Calculated properties

Task: estimate the HSE06 result for triclinic Ir2IBr5 (space group No. 1).
Answer: mean electron mass 0.95 electron masses

Task: estimate the v2-sregTM result for trigonal CuI (space group No. 164).
Answer: mean electron mass 0.24 electron masses
As measured, CuI (F-43m) has an electron mass of 0.3 m_e (from emission band temperature shift, exciton-electron collision emission).

Task: estimate the r²SCAN-L result for Ba4Sr4SiGe3 (space group P-43m) (remark: doubtful: the gap is so narrow that the bands may be inverted).
Answer: mean electron mass 1.07 electron masses

Task: estimate the vdW-DF-cx result for Ge2SnF8 (space group C2/m).
Answer: mean electron mass 1.35 electron masses

Task: estimate the MS1 result for trigonal Ba8CaSe3Te6 (space group No. 157).
Answer: mean electron mass 0.40 electron masses

Task: estimate the SCAN+rVV10 result for tetragonal RbCaF3 (space group No. 127).
Answer: mean electron mass 0.51 electron masses

Task: estimate the r2SCAN result for monoclinic LaY2ScO6 (space group No. 8).
Answer: mean electron mass 1.96 electron masses

Task: estimate the HSEsol result for As2SSe2 (space group R-3m).
Answer: mean electron mass 0.14 electron masses